First-principles data

Formula & Symmetry & Case & Method & Remark & Result \\
\hline
(111) B2 cobalt monosilicide surface & - & a half-occupied layer of Si termination above Co & r2SCAN meta-GGA & - & moment within spheres of topmost atoms (Co) 0.69 μB \\
Ba3MnNb2O9 & P-3m1 & (01-12) surface, ending in half a plane of O over BaNbO & r2SCAN+U & - & moment within spheres of topmost atoms (Mn) 4.13 μB \\
YCoGe & Pnma & (100) surface, ending in Ge over Co & r2SCAN meta-GGA & - & moment within spheres of topmost atoms (Co) 0.92 μB \\
double perovskite Ba2NiMoO6 & Fm-3m & (100) surface, ending in half a plane of Ba over O & r2SCAN+U & - & moment within spheres of topmost atoms (Ni) 1.65 μB \\
GdScO3 & Pnma & (001) surface, ending in 2 O over O & r2SCAN meta-GGA & - & moment within spheres of topmost atoms (Gd) 6.82 μB \\
(11$\bar{2}$0) Ba$_4$IrO$_6$ surface & R$\bar{3}$c & 2 Ba termination above 2 O & r2SCAN meta-GGA & - & moment within spheres of topmost atoms (Ir) 0.44 μB \\
(111) Bi$_2$CoMnO$_6$ surface & C2/c & O (out of Bi$_2$O$_2$) termination above Bi$_2$O (out of Bi$_2$O$_2$) and O & r2SCAN+U & - & moment within spheres of topmost atoms (Co) 2.55 μB; moment within spheres of topmost atoms (Mn) 2.69 μB \\
SrV(AsO4)2 & C2/m & (001) surface, ending in half a plane of Sr over O & r2SCAN+U & - & moment within spheres of topmost atoms (V) 0.79 μB \\
(110) F$_5$Mn surface & Pnma & 2 F termination above 3 F & r2SCAN+rVV10 & The electron affinity lies outside the usual range, so it may be wrong & moment within spheres of topmost atoms (Mn) 1.66 μB \\
UAs2 & P4/nmm & (001) surface, ending in As over U & r2SCAN meta-GGA & - & moment within spheres of topmost atoms (U) 2.02 μB \\
(112) FeGa$_5$Hf surface & P4/mmm & 2 Ga termination above HfFeGa & r2SCAN meta-GGA & - & moment within spheres of topmost atoms (Fe) 2.41 μB \\
(010) orthorhombic La-4310 surface & Cmce & O termination above La & r2SCAN meta-GGA & - & moment within spheres of topmost atoms (Ni) 1.27 μB \\
dirubidium manganese tetrachloride (Rb$_2$MnCl$_4$) & I4/mmm & (101) surface, a half-occupied layer of Cl termination above Rb & r2SCAN+U+rVV10 & - & moment within spheres of topmost atoms (Mn) 4.40 μB \\
ferrous telluride (FeTe) & Cmme & (001) surface, Te termination above 2 Fe & r2SCAN+rVV10 & - & moment within spheres of topmost atoms (Fe) 3.07 μB \\
(011) BaMn$_2$O$_3$ surface & Immm & a half-occupied layer of Ba termination above O & r2SCAN+U & - & moment within spheres of topmost atoms (Mn) 3.94 μB \\
CuMg2O3 & C2/m & (201) surface, ending in O over CuMg2O & r2SCAN meta-GGA & - & moment within spheres of topmost atoms (Cu) 0.57 μB \\